DFT results

With LDA, we obtain for Li2AgSn2 [I41/amd] a calculated VBM–CBM gap of 0.00 eV.